Simulation summary

[r²SCAN] Ru3 Ta1 Ti2 [P4/mmm]: volume = 14.8 Å³ per atom
[PET-OMat-S (machine-learned potential)] Pb7 S1 Se5 Te1 [R3m] (remark: without LO-TO splitting): top optical phonon = 190 cm⁻¹
[r²SCAN+D3(BJ)] Hf1 S4 Sn1 [P3m1], under uniaxial strain of +3% in the [1-100] direction: theoretical band gap = 1.36 eV
[r²SCAN] Al1 As1 Bi3 In3 [Pmm2]: theoretical band gap = 0.00 eV
[PET-OMat-S (machine-learned potential)] Ag2 Li1 Pd1 Zr8 [I4/mmm], sheared by +1.5% between the [100] and [001] axes: energy relative to the unstrained cell = 0.785 meV/atom, shear stress = 0.795 GPa
[LDA] Au2 Hf1 [I4/mmm], fixed TiAu2 cell: density of states within about 0.2 eV of the Fermi level = 0.402 states/eV per atom, mean Fermi velocity = 2.991 10⁵ m/s
[LDA] Ga1 H1 S1 [P-6m2]: volume = 11.5 Å³ per atom
[PET-OMat-S (machine-learned potential)] Mg3 Te4 Zn1 [P-43m]: volume = 33.3 Å³ per atom
[r²SCAN] D022 tantalum trialuminide, sheared by +0.75% between the [100] and [001] axes (remark: without LO-TO splitting): top optical phonon = 368 cm⁻¹
[r²SCAN+rVV10] Ir1 Ti1 [Cmmm]: energy of formation = -0.95 eV per atom
[SOGGA] Cl6 Sn1 Zr1 [R-3], under uniaxial strain of -0.8% in the [0001] direction: theoretical smallest direct gap = 2.182 eV
[CAM-B3LYP] SrCaPd2O6 [Amm2]: theoretical band gap = 5.39 eV
[PBEsol] Au1 Ba2 Cu1 [R3m], under uniaxial strain of -2.4% in the [1-100] direction: density of states within about 0.2 eV of the Fermi level = 0.675 states/eV per atom, mean Fermi velocity = 3.487 10⁵ m/s, energy relative to the unstrained cell = 2.455 meV/atom, uniaxial stress, positive in tension = -0.874 GPa
[SCAN] Cu2 Sn1 Te3 [Imm2]: density of states within about 0.2 eV of the Fermi level = 0.108 states/eV per atom
[LDA] Ag1 Cd2 In1 S4 [I-42m]: volume = 23.9 Å³ per atom
[HSE06] Ga3AlAsSb3 [Cm]: theoretical band gap = 0.75 eV